First-principles data

At the optB88-vdW//rev-vdW-DF2 level, the reaction CH2NH* → CHNH* + H* on Si-terminated HfSi(210) (axes b < c < a) (remark: not checked against measurements) shows a reaction energy with each species adsorbed separately of 0.24 eV. According to r²SCAN+rVV10, Pt(MeCp)Me3 adsorbed on a free monolayer of MoS2 (adsorbed as the whole molecule, 0.72 per square nanometre) has a d_min(H_ads···S_surf), nonbonded of 2.82 Å. According to harmonic transition-state theory on optB88-vdW//rev-vdW-DF2, the dissociation of adsorbed SiH3CH3 to adsorbed SiH2CH3 and H on Sc/Si-terminated ScSi(010) (unit cell with c < a < b) (remark: the same calculation in rev-vdW-DF2 missed its lab check on barriers; the program warned about an electronic state) has a log10(k_rev/s⁻¹) at 300 °C, per site at unit coverages of 9.3. At the ωB97M-V/SMD//B3LYP-D4 level, F⁻-induced Ge–Si bond scission in the SiGe model cluster Ge(SiH3)(OH)2-SiH3 in water (explicit solvation by 4 further H2O, 1 mol dm⁻³ etchant, by an associative mechanism) (remark: this method missed its lab check) shows a ΔG(separated reactants → product complex) at 25 °C of -7.8 kJ mol⁻¹. According to r²SCAN + T-matrix and Boltzmann transport, B on As's site in zinc-blende GaAs (space group F-43m) (charge -2, no free-carrier scattering, 1e20 defects/cm³) (remark: this method missed its lab check on dopants that give free carriers) has a mean phonon-defect scattering rate τ⁻¹ at 0.5 THz from the mass perturbation VM alone of 0.0089 ns⁻¹, a mean phonon-defect scattering rate τ⁻¹ at 1 THz from the mass perturbation VM alone of 0.15 ns⁻¹, a mean phonon-defect scattering rate τ⁻¹ at 1.5 THz from the mass perturbation VM alone of 0.87 ns⁻¹, a mean phonon-defect scattering rate τ⁻¹ at 2 THz from the mass perturbation VM alone of 4.4 ns⁻¹, a mean phonon-defect scattering rate τ⁻¹ at 3 THz from the mass perturbation VM alone of 22 ns⁻¹ and a mean phonon-defect scattering rate τ⁻¹ at 4 THz from the mass perturbation VM alone of 7.8 ns⁻¹. At the transition-state theory on r²SCAN+rVV10 level, the reaction Si-H + NH3 → Si-NH2 + H2 of one molecule with one Si-H bond in hydrogenated amorphous silicon carbonitride (SiCN:H) with 21% H (modelled as Si46N32C26H28) (at one 1.48 Å bond picked as typical, with the attacked Si bonded to 1 H, 1 N and 2 C, and the leaving H to 1 Si) (remark: not checked against measurements; the glass is a bond-switching model; this glass's gap and easiest reactions may be those of defects; no tunnelling or back reaction) shows a log10 of the rate constant in s⁻¹ from the pre-reaction complex at 400 °C of -4.9, a common logarithm of the rate per bond in s⁻¹ at sorption equilibrium with 1 bar of gas at 400 °C of -8.9, a log10 of the rate constant in s⁻¹ from the pre-reaction complex at 900 °C of 2.1 and a common logarithm of the rate per bond in s⁻¹ at sorption equilibrium with 1 bar of gas at 900 °C of -2.7. At the ωB97M-V//ωB97X-D3(BJ) level, the gas-phase dissociation InMe(NEt2)⁺ → In(NEt2) + CH3⁺ (remark: not checked against measurements) shows a dissociation energy at 0 K of 4.86 eV. At the LAK on r²SCAN geometries level, an In atom (neighbours O at 2.09, 2.11 and 2.27 Å; nearest metal In at 3.20 Å; 2.19 Å from the defect) with the most spin in its sphere at an O vacancy (charge +1; the missing O was bonded to 3 In and 1 Zn; nearest metals In at 2.2 Å, In at 2.2 Å, Zn at 2.7 Å, In at 2.8 Å and Zn at 3.7 Å) in amorphous In-Ga-Zn-O (In:Ga:Zn = 10:1:1) (remark: not checked against measurements; a learned potential made the glass; the isotropic part lacks core polarization; this form is never the stable one in HSE06) shows a Fermi contact term for ¹¹⁵In of 4710 MHz, a principal value of A(¹¹⁵In) with the smallest magnitude of 4617 MHz, a ¹¹⁵In hyperfine interaction along the principal axis of second-strongest coupling of 4617 MHz and a principal value of A(¹¹⁵In) with the largest magnitude of 4895 MHz. At the a collision-limit estimate on r²SCAN-D4//PBE0-D3(BJ) level, the gas-phase reaction MnCp(CO)2(OH2) → MnCp(CO)(OH2) + CO (remark: not checked against measurements; a ground state's spin is unsure) shows a log10 of the upper limit to the high-pressure-limit rate constant (s⁻¹) at 200 °C of -2.6, a log10 of the upper limit to the high-pressure-limit rate constant (s⁻¹) at 300 °C of 1.6 and a log10 of the upper limit to the high-pressure-limit rate constant (s⁻¹) at 400 °C of 4.5. According to PBE0-D3(BJ)//ωB97X-D3(BJ), the gas-phase reaction Hf(CH3O)3Cp + SiF(OH)(OSiH3)2 → Hf(OSiF(OSiH3)2)(CH3O)3 + CpH (second reactant: a molecular model of a silanol beside a fluoride; surface modeled: silica) (remark: not checked against measurements) has a ΔH of reaction at 298 K of -18.1 kJ mol⁻¹. According to a collision-limit estimate on PBE0-D3(BJ), the gas-phase reaction ZrF(OMe)3 → Zr(OMe)3 + F (remark: not checked against measurements) has a log10 of the upper limit to the high-pressure-limit rate constant (s⁻¹) at 200 °C of -51.7, a log10 of the upper limit to the high-pressure-limit rate constant (s⁻¹) at 300 °C of -39.6 and a log10 of the upper limit to the high-pressure-limit rate constant (s⁻¹) at 400 °C of -31.0. At the DD-PBE0 on HSE06 geometries level, gallium-site technetium in monoclinic InGaZnO$_4$ (space group P2/m) (Ga and Zn ordered in rows, charge +3, spin 1/2, about Cs symmetry, nucleus: Tc with 5 O at 1.76 to 2.11 Å, part of the defect and with the most spin) (remark: transition-metal guests' couplings missed their lab check; the orbital term is left out, and may be large) shows an axial ⁹⁹Tc hyperfine coupling b (A∥ = a + 2b) of -127 MHz. At the HSE level, an O vacancy near the interface of SiO2 on Si(110) (0.2 Å into the amorphous SiO2 from interface 1, at a site bonded to 2 Si) (remark: one site in one model; one charge is only metastable; not converged with the cell's size; this method missed its lab check) shows a (+2/0) charge transition level above the VBM of amorphous SiO2 of 2.68 eV and a conduction band minimum of amorphous SiO2 minus the (+2/0) charge transition level of 4.79 eV. At the binary-encounter-Bethe (BEB) theory on Hartree-Fock orbitals with an ωB97M-V threshold level, gaseous BMeCl (name: chloro(methyl)boron) (remark: not checked against measurements) shows a total ionization cross section at an incident electron energy of 8 eV of 0.0121 Å², a total ionization cross section at an incident electron energy of 10 eV of 0.277 Å², a total ionization cross section at an incident electron energy of 12 eV of 0.519 Å², a total ionization cross section at an incident electron energy of 15 eV of 1.15 Å², a total ionization cross section at an incident electron energy of 20 eV of 3.00 Å² and a total ionization cross section at an incident electron energy of 30 eV of 5.60 Å². At the PW6B95-D3(BJ)//ωB97X-D3(BJ) level, the gas-phase reaction MoF6 + Si(NH2)4 → Mo(NHSi(NH2)3)F5 + HF (second reactant: a molecular model of an amino group; surface modeled: silicon nitride) (remark: not checked against measurements) shows a ΔH of reaction at 298 K of -3.4 kJ mol⁻¹. According to r²SCAN ΔSCF, the chlorine-carbon pair (Cl(i)–C(Si)) in silicon (charge -1, atom: C with 3 Si at 1.89 to 1.90 Å, part of the defect) (remark: such values missed their lab check; one k-point can split like atoms by about 0.3 eV) has a C 1s core-level binding energy shift relative to substitutional C on the Si site in charge state 0 of -2.32 eV, an initial-state contribution to the C 1s core-level shift relative to substitutional C on the Si site in charge state 0 of -2.02 eV and a final-state contribution to the C 1s core-level shift relative to C on the Si site in charge state 0 of -0.30 eV.